First-principles data

## AsNb₇P₇Ta in P2, neutral Ta-on-Nb antisite (site 1 of 5), 32 atoms per supercell, pure elements as reference
PET-OMAD-S (machine-learned potential) results
defect formation energy: 0.13 eV

## AlB₂N₃ in Pm, neutral vacancy on the Al sublattice (site 1 of 2), 48 atoms per supercell, pure elements as reference
HSE06 results
remark: doubtful
defect formation energy: 7.32 eV

## zinc metasilicate (ZnSiO₃) in Pnma, neutral vacancy on the O sublattice (4-fold site), 40 atoms per supercell, pure elements as reference
r2SCAN results
defect formation energy: 5.93 eV

## intermetallic YScAgIn in F4̄3m, neutral Sc-on-Y antisite, 32 atoms per supercell, pure elements as reference
HSE06 results
remark: doubtful: it includes the strain energy of another functional's geometry
defect formation energy: 0.16 eV

## intermetallic Li₂PtAl in F4̄3m, neutral Li-on-Pt antisite, 64 atoms per supercell, pure elements as reference
r2SCAN+SOC results
remark: doubtful
defect formation energy: 2.64 eV

## Ta2Mo2S5Se3 in P3m1, neutral S-on-Se antisite (site 2 of 3), 48-atom cell, from the pure elements
LDA results
remark: doubtful: it includes the strain energy of another functional's geometry
defect formation energy: -0.65 eV

## SrGa2O4 in Ama2, neutral O interstitial, 42-atom cell, from the pure elements
HSE06 results
defect formation energy: 2.30 eV

## GaInPSb in I2₁2₁2₁, neutral vacancy on the P sublattice, 32 atoms per supercell, pure elements as reference
r2SCAN results
defect formation energy: 2.83 eV

## intermetallic ScHf₂Pt₉ in P4/mmm, neutral interstitial O, 24 atoms per supercell, pure elements as reference
SOGGA results
remark: doubtful: it includes the strain energy of another functional's geometry
defect formation energy: 0.88 eV

## intermetallic Ti₃Nb₂Al₂ in R3̄m, neutral vacancy on the Nb sublattice, 28 atoms per supercell, pure elements as reference
LAK results
remark: doubtful: it includes the strain energy of another functional's geometry
defect formation energy: 1.70 eV

## BBa₂Ge₂Ir₂ in C2/m, neutral vacancy on the B sublattice, 28 atoms per supercell, pure elements as reference
r2SCAN results
defect formation energy: 1.71 eV

## Pb₃Se₂SnTe₂ in R3m, neutral vacancy on the Te sublattice (next to 6 Pb), 32 atoms per supercell, pure elements as reference
LDA results
defect formation energy: 2.09 eV

## intermetallic Ag₂GaAl₆ in C2/m, neutral Ga-on-Al antisite (next to 4 Ag, 7 Al and 1 Ga), 27 atoms per supercell, pure elements as reference
HSE06 results
remark: doubtful: it includes the strain energy of another functional's geometry
defect formation energy: 0.02 eV

## Ta6NbMo in Cmmm, neutral C interstitial, 32-atom cell, from the pure elements
PBEsol results
defect formation energy: -0.98 eV

## zirconium niobium aluminum carbide ZrNbAlC in P6̄m2, neutral vacancy on the C sublattice, 32 atoms per supercell, pure elements as reference
PET-OMAD-S (machine-learned potential) results
defect formation energy: 2.95 eV

## C₆Ge₃Si₅ in Cm, neutral Si-on-Ge antisite (next to 2 C), 42 atoms per supercell, pure elements as reference
HSE06 results
remark: doubtful: it includes the strain energy of another functional's geometry
defect formation energy: -0.54 eV

## indium gallium antimonide InGa₃Sb₄ in R3m, neutral vacancy on the In sublattice (site 2 of 2), 48 atoms per supercell, pure elements as reference
MACE-MPA-0 (machine-learned potential) results
defect formation energy: 1.14 eV

## PbB2ZrO6 in R-3, neutral B interstitial, 30-atom cell, from the pure elements
BEEF-vdW results
remark: doubtful: it includes the strain energy of another functional's geometry
defect formation energy: 4.12 eV

## CCaLa₂Sn in P4/mmm, neutral vacancy on the Sn sublattice, 30 atoms per supercell, pure elements as reference
r2SCAN+SOC results
defect formation energy: 3.75 eV

## Ba4Au3Al in Pmm2, neutral Al vacancy, 32-atom cell, from the pure elements
HSE06 results
remark: doubtful: it includes the strain energy of another functional's geometry
defect formation energy: 0.27 eV

## double perovskite La₂LiO₆Sb, neutral interstitial H, 40 atoms per supercell, pure elements as reference
r2SCAN results
defect formation energy: 2.28 eV

## Cd₈S₂Se₅Te in Cm, neutral vacancy on the Se sublattice (site 5 of 5), 32 atoms per supercell, pure elements as reference
r2SCAN+D4 results
remark: doubtful: it includes the strain energy of another functional's geometry
defect formation energy: 3.04 eV

## As₇Ga₈N in R3, neutral N-on-As antisite (site 2 of 3), 32 atoms per supercell, pure elements as reference
PET-OMAD-S (machine-learned potential) results
defect formation energy: 0.04 eV

## intermetallic SrCa₂LaNi in P4/mmm, neutral vacancy on the Ca sublattice, 30 atoms per supercell, pure elements as reference
HSE06 results
remark: doubtful: it includes the strain energy of another functional's geometry
defect formation energy: 1.16 eV